Calculations on MoCu2 (P6/mmm) with EAM (force field) yield a bulk modulus of 111 GPa.

With HSE, we obtain for LaPdSiN (P4/nmm) a bulk modulus of 143 GPa.

Calculations on orthorhombic TaWV2P4 (Fmm2) with PET-OMat-S (machine-learned potential) yield a bulk modulus of 186 GPa.

With GGA-PBEsol, we obtain for SrV2O6 (C2/m) (remark: doubtful: two programs disagree under PBEsol) a bulk modulus of 69 GPa.

Calculations on tetragonal RbZnP (P4/nmm) with optPBE-vdW yield a bulk modulus of 26 GPa.

Calculations on Rb2PdS2 (Immm) with PET-OMat-S+D3(BJ) (machine-learned potential) yield a bulk modulus of 36 GPa.

Calculations on hexagonal Ni2Si3 (P6_3/mmc) with r²SCAN yield a bulk modulus of 173 GPa.

With GGA-PBEsol, we obtain for In5PSb4 (I-4) a bulk modulus of 46 GPa.

With GGA-PBEsol, we obtain for tetragonal Ni2WCu (P4/mmm) a bulk modulus of 229 GPa.

With PET-MAD-S 1.6 (machine-learned potential), we obtain for monoclinic HfZrTi2N2 (Pm) a bulk modulus of 178 GPa.

With GGA-PBEsol, we obtain for monoclinic LaGaSe2 (P2_1) a bulk modulus of 58 GPa.

With PET-MAD-S 1.6 (machine-learned potential), we obtain for orthorhombic Zn3Se2Te (Imm2) a bulk modulus of 55 GPa.

Calculations on tetragonal HfPdZnSi2 (I-4m2) with PET-OMat-S (machine-learned potential) yield a bulk modulus of 146 GPa.

With HSE, we obtain for trigonal NiCo2Sn2 (P3m1) a bulk modulus of 155 GPa.

Calculations on ZnCdHgAsI3 (Pm) with GGA-PBEsol yield a bulk modulus of 18 GPa.

With PET-OMAD-S (machine-learned potential), we obtain for cubic MgY2Al (Fm-3m) a bulk modulus of 51 GPa.

Calculations on monoclinic TiSe3 (P2_1/m) with rVV10 yield a bulk modulus of 35 GPa.

Calculations on orthorhombic Ti2VAu (Ama2) with GGA-PBEsol yield a bulk modulus of 172 GPa.

With GGA-PBEsol, we obtain for tetragonal KLiS (P4/nmm) a bulk modulus of 31 GPa.

Calculations on tetragonal SrPdAlSi2 (I-4m2) with GGA-PBEsol yield a bulk modulus of 96 GPa.

With GGA-PBEsol, we obtain for trigonal HfNbW2N4 (P3m1) a bulk modulus of 342 GPa.

With PET-OMat-S (machine-learned potential), we obtain for orthorhombic La2Mn2O3Te2 (Immm) a bulk modulus of 66 GPa.

With GGA-PBEsol, we obtain for triclinic ordered TaAs0.5P1.5 (P1) a bulk modulus of 168 GPa.

Calculations on rhombohedral Mg2Zn2S3Te (R3m) with GGA-PBEsol yield a bulk modulus of 57 GPa.